Calculations on an O atom (neighbours Ga at 1.82 Å (which has 4 O), Ga at 1.82 Å (3 O), In at 2.16 Å (6 O); 3.1 Å from the defect) at an O vacancy with one H 2.3 Å away (charge 0; as H on metal; the missing O was bonded to 1 Ga and 2 Zn; the metals nearest to the vacant site are Ga at 1.6 Å, Zn at 2.0 Å, Zn at 2.7 Å, Ga at 3.0 Å and Ga at 3.7 Å) in low-density a-InGaZnO4 (ρ = 5.53 g/cm³) with HSE06 on r2SCAN geometries (remark: not checked against measurements; a learned potential made the glass; the structure isn't a minimum in HSE06; it may ionize in a larger cell; this form is never the stable one in HSE06) yield a contact hyperfine parameter for O-17 of -50.8 MHz, a principal value of A(¹⁷O) with the smallest magnitude of -43.3 MHz, a ¹⁷O hyperfine coupling A_yy (intermediate-magnitude principal value) of -43.5 MHz and a principal value of A(¹⁷O) with the largest magnitude of -65.7 MHz.
Calculations on an O atom (neighbours Ga at 1.85 Å (which has 4 O), Ga at 1.90 Å (3 O), In at 2.16 Å (5 O), Zn at 2.40 Å (5 O); 3.81 Å from the defect) at an O vacancy holding one H (charge 0; as H on metal; the missing O was bonded to 2 Ga and 1 Zn; nearest metals Ga at 2.0 Å, Zn at 2.0 Å, Ga at 2.1 Å, Ga at 3.4 Å and Zn at 3.9 Å) in a-In–Ga–Zn–O with cation ratio In:Ga:Zn = 1:3:2 with r2SCAN (remark: not checked against measurements; a learned potential made the glass; this form is never the stable one in HSE06) yield a contact hyperfine parameter for O-17 of -61.0 MHz, a principal value of A(¹⁷O) with the smallest magnitude of -51.1 MHz, a ¹⁷O hyperfine coupling A_yy (intermediate-magnitude principal value) of -51.5 MHz and a principal value of A(¹⁷O) with the largest magnitude of -80.3 MHz.
With r2SCAN, we obtain for an O atom (neighbours Ga at 1.91 Å (which has 5 O), Ga at 2.14 Å (3 O), In at 2.16 Å (5 O), In at 2.26 Å (5 O); 3.78 Å from the defect) at an O vacancy holding one H (charge 0; as H on metal; the missing O was bonded to 2 Ga and 1 Zn; nearest metals Ga at 1.7 Å, Ga at 1.9 Å, Zn at 2.6 Å, Ga at 3.0 Å and Ga at 3.2 Å) in a-In–Ga–Zn–O with cation ratio In:Ga:Zn = 1:2:1 (remark: not checked against measurements; a learned potential made the glass; it may ionize in a larger cell; this form is never the stable one in HSE06) a contact hyperfine parameter for O-17 of -75.6 MHz, a principal value of A(¹⁷O) with the smallest magnitude of -67.9 MHz, a ¹⁷O hyperfine coupling A_yy (intermediate-magnitude principal value) of -68.0 MHz and a principal value of A(¹⁷O) with the largest magnitude of -90.8 MHz.